Computed values

compound  symmetry  system  functional  remark  result
gallium nitride (GaN)  -  Li_i-Ca_Ga pair, lowest-energy configuration for each charge state  r2SCAN  not checked against measurements  lowest principal elastic dipole moment at charge 0 (positive sign: defect expands the lattice) 16.4 eV; middle principal value of the elastic dipole tensor Pij at q = 0 (positive = expands the crystal) 20.5 eV; highest principal component of the elastic dipole tensor, P_max (charge state 0, positive for expansion of the host) 21.5 eV
wurtzite AlN  P63mc  Be on Al's site next to a vacancy of N, in its lowest form at each charge  DD-r²SCAN  not checked against measurements  lowest principal elastic dipole moment at charge 0 (positive sign: defect expands the lattice) -9.3 eV; middle principal value of the elastic dipole tensor Pij at q = 0 (positive = expands the crystal) -9.2 eV; highest principal component of the elastic dipole tensor, P_max (charge state 0, positive for expansion of the host) -0.6 eV
3C-SiC  F-43m  C on Si's site next to a vacancy of Si, in its lowest form at each charge  HSE06  the spin is unsure; not checked against measurements  lowest principal elastic dipole moment at charge 0 (positive sign: defect expands the lattice) -14.4 eV; middle principal value of the elastic dipole tensor Pij at q = 0 (positive = expands the crystal) -9.8 eV; highest principal component of the elastic dipole tensor, P_max (charge state 0, positive for expansion of the host) -4.8 eV
gallium phosphide (GaP)  -  Si_P center, lowest-energy configuration for each charge state  DD-r²SCAN  not checked against measurements  lowest principal elastic dipole moment at charge 0 (positive sign: defect expands the lattice) -1.8 eV; middle principal value of the elastic dipole tensor Pij at q = 0 (positive = expands the crystal) 4.5 eV; highest principal component of the elastic dipole tensor, P_max (charge state 0, positive for expansion of the host) 4.5 eV
rhombohedral AlLaO3  -  Sr_La center, lowest-energy configuration for each charge state  HSE06  rough, as the host's stress is far from linear; not checked against measurements  P_min (q = -1, EF at VBM), lowest principal value of the elastic dipole tensor Pij (P > 0 for expansion) -0.1 eV; intermediate principal value of the elastic dipole tensor (positive = expansive) for charge state -1, Fermi level at the VBM -0.1 eV; P1 in the -1 charge state for EF = Ev (elastic dipole principal values ordered P1 ≥ P2 ≥ P3, positive for dilatation of the crystal) 1.5 eV
diamond cubic Si  Fd-3m  Au on Si's site next to interstitial vanadium (V, which isn't a vacancy), in its lowest form at each charge  DD-r²SCAN  the spin is unsure  lowest principal elastic dipole moment at charge 0 (positive sign: defect expands the lattice) 2.9 eV; middle principal value of the elastic dipole tensor Pij at q = 0 (positive = expands the crystal) 5.4 eV; highest principal component of the elastic dipole tensor, P_max (charge state 0, positive for expansion of the host) 8.9 eV
baddeleyite-type HfO2  -  Li_i-Si_Hf pair, lowest-energy configuration for each charge state  DD-r²SCAN  not checked against measurements  P_min (q = +1, EF at VBM), lowest principal value of the elastic dipole tensor Pij (P > 0 for expansion) -20.6 eV; intermediate principal value of the elastic dipole tensor (positive = expansive) for charge state +1, Fermi level at the VBM -4.8 eV; P1 in the +1 charge state for EF = Ev (elastic dipole principal values ordered P1 ≥ P2 ≥ P3, positive for dilatation of the crystal) 4.5 eV
β-Si3N4  P6_3/m  Mg_Si-Hf_Si pair, lowest-energy configuration for each charge state  r2SCAN  the supercell may bias an open shell's anisotropy; not checked against measurements  P_min (q = -1, EF at VBM), lowest principal value of the elastic dipole tensor Pij (P > 0 for expansion) 17.8 eV; intermediate principal value of the elastic dipole tensor (positive = expansive) for charge state -1, Fermi level at the VBM 37.4 eV; P1 in the -1 charge state for EF = Ev (elastic dipole principal values ordered P1 ≥ P2 ≥ P3, positive for dilatation of the crystal) 39.8 eV